Task: estimate the PBEsol result for ordered Al1.5Ga0.5O3 [No. 7] ([010] axis strained uniaxially by +1%).
Answer: energy relative to the unstrained cell 1.001 meV/atom and uniaxial stress, positive in tension 3.688 GPa

Q: What does PET-OMat-S (machine-learned potential) give for VCr3B2 [No. 42] (+1.6% axial strain along [001] at fixed cross-section)?
A: The energy relative to the unstrained cell is 3.599 meV/atom and the uniaxial stress, positive in tension is 7.237 GPa.

Q: What does r2SCAN give for In3Ga4P6As [R3m] (+3% biaxial strain in the (0001) plane)?
A: The energy relative to the unstrained cell is 19.82 meV/atom and the mean in-plane stress, positive in tension is 4.389 GPa.

Task: estimate the PBEsol result for Sr3PbSe4 [No. 123] (+0.5% isotropic strain within the (001) plane).
Answer: energy relative to the unstrained cell 0.560 meV/atom and mean in-plane stress, positive in tension 0.602 GPa